Simulation summary

## gas-phase ion-pair formation e⁻ + InCp → In⁺ + Cp⁻ + e⁻
B2GP-PLYP-D3(BJ)//ωB97X-D3(BJ) results
remark: not checked against measurements
0 K thermochemical threshold energy: 7.23 eV